DFT results

Q: What does r²SCAN+rVV10 give for CuLa3SiSe7 (P6_3)?
A: The electron density of states mass is 1.3 m_e, the effective density of conduction states at 300 K is 3.6e+19 per cm³, the distance to the next conduction band is 0.40 eV, the hole mass is 1.8 m_e, the hole density of states mass is 2.4 m_e and the effective density of valence states at 300 K is 9.3e+19 per cm³.

Q: What does r2SCAN give for ordered YMg0.5Zn1.5 (P-3m1)?
A: The volume is 21 Å³/atom.

Task: estimate the r2SCAN result for Zn2LaSi2 (P4/mmm).
Answer: energy of formation -0.4 eV/atom

Q: What does r2SCAN give for CoScBC (P4/nmm)?
A: The plasma frequency is 2.78 eV, the rms Fermi velocity is 2.76 ×10⁵ m/s, the resistivity times mean free path is 19.0 ×10⁻¹⁶ Ω m², the lowest plasma frequency is 1.17 eV, the highest plasma frequency is 3.31 eV and the resistivity times mean free path along best axis is 13.7 ×10⁻¹⁶ Ω m².

Task: estimate the r²SCAN+rVV10 result for SnCs2TeSe2 (C2/m).
Answer: energy of formation -1.0 eV/atom

Task: estimate the r²SCAN+rVV10 result for Sn2P2Se6 (Pc).
Answer: mean electron mass 0.68 m_e

Task: estimate the r²SCAN+rVV10 result for VTe4 (P4/mcc).
Answer: elastic constant (C11) 90.8 GPa, elastic constant (C12) 23.3 GPa, elastic constant (C13) 4.6 GPa, elastic constant (C33) 80.0 GPa, elastic constant (C44) 9.6 GPa and elastic constant (C66) 33.2 GPa

Task: estimate the r²SCAN+rVV10 result for C10H7Br2NO2 (P-1).
Answer: distance to the next valence band 0.04 eV

Q: What does r²SCAN+rVV10 give for Ra2SrN2 (P-3m1)?
A: The reflectance (450 nm) is 32 %, the reflectance (550 nm) is 23 %, the reflectance (633 nm) is 39 % and the reflectance (650 nm) is 42 %.

Q: What does r2SCAN give for ZnPd3Y3 (Cmcm)?
A: The mean Bader basin volume (Y) is 16.5 Å³, the mean Bader basin volume (Pd) is 27.2 Å³ and the mean Bader basin volume (Zn) is 18.3 Å³.

Task: estimate the r2SCAN result for MnIr4Al5 (P4/mmm).
Answer: calculated band gap with spin-orbit coupling 0.00 eV

Task: estimate the r2SCAN result for Zn3Co4 (I4/mmm).
Answer: elastic constant (C11) 244 GPa, elastic constant (C12) 72.9 GPa, elastic constant (C13) 140 GPa, elastic constant (C33) 159 GPa, elastic constant (C44) 106 GPa and elastic constant (C66) 67.8 GPa

Q: What does r2SCAN give for α-FeP4 (P21/c)?
A: The mean Bader charge (Fe) is 0.38 e and the mean Bader charge (P) is -0.09 e.

Q: What does r2SCAN give for AlYLa6 (P4/mmm)?
A: The colour CIELAB (L*) is 87, the colour CIELAB (a*) is -1, the colour CIELAB (b*) is 1 and the colour CIELAB (C*) is 2.

Q: What does r2SCAN give for Al3AuTi2 (P6_3/mmc)?
A: The nearest neighbours (Al–Al) is 2.52 Å, the nearest neighbours (Au–Al) is 2.57 Å and the nearest neighbours (Ti–Ti) is 2.89 Å.

Task: estimate the r2SCAN result for Ag5Au2Ga2 (C2/m).
Answer: elastic constant (C46) 5.0 GPa